DFT results

1. SrPb3Ga4O10 (P1): PBEsol softest optical mode frequency at q = 0 (negative if unstable) 35.16 1/cm, orientationally averaged electronic relative permittivity εr,∞ 5.560, long-wavelength index of refraction (isotropic average) 2.358